First-principles data

Calculations on the Zn–Mg complex (ZnGa–MgGa) in wurtzite gallium nitride (charge -1, spin 1/2, about C1 symmetry, nucleus: Ga with 4 N at 1.93 to 1.95 Å, 3.64 Å from the atom with the most spin) with r2SCAN on HSE06 geometries (remark: the isotropic part lacks core polarization; in a test radical the isotropic part was over 25% off the all-electron value) yield a Fermi contact term for ⁶⁹Ga of -27.9 MHz and a ⁶⁹Ga anisotropic hyperfine parameter b (A∥ = a + 2b) of 0.52 MHz.